Task: estimate the r²SCAN ΔSCF on r²SCAN+rVV10 geometries result for a surface Ge atom (bonded to Si and 2 Ge, and to Hf of the adsorbate; 0.2 Å below the adsorbate-free surface's top heavy atom) beside intact adsorbed HfCp(NMe2)3 on (100)-oriented Si0.5Ge0.5 with a bare surface (tilted dimers, p(2×2) superstructure) (areal coverage of 0.82 per square nanometer) (remark: its lab check passed, but had no case like this; one random arrangement of the alloy; partly dissociated, with a bond stretched by over 18%; a 3p hole stands in for the 3d one; at best metastable, as a reacted form is lower).
Answer: core-level Ge 3d5/2 binding energy (from the vacuum level of the adsorbate-free surface, calibrated to one measured line) 33.51 eV, core-level Ge 3d5/2 binding-energy shift (relative to the substrate's own line) -0.41 eV, initial-state part of the Ge 3d5/2 shift (relative to the substrate's own line) -0.38 eV and final-state (screening) part of the Ge 3d5/2 shift (relative to the substrate's own line) -0.03 eV

Task: estimate the PBEsol ΔSCF on r²SCAN+rVV10 geometries result for a surface Ge atom (bonded to 2 Ge, and to C of the adsorbate; 0.6 Å below the adsorbate-free surface's top heavy atom) beside reacted CH2 (inserted into a surface Ge-Ge bond) on bare Ge(100) in the p(2×2) buckled-dimer reconstruction (areal coverage of 0.78 per square nanometer) (remark: a 3p hole stands in for the 3d one; other products may be lower; less sure, as electrons probably drifted into a level that the hole pulls down).
Answer: core-level Ge 3d5/2 binding energy (from the vacuum level of the adsorbate-free surface, calibrated to one measured line) 34.08 eV and core-level Ge 3d5/2 binding-energy shift (relative to the substrate's own line) 0.26 eV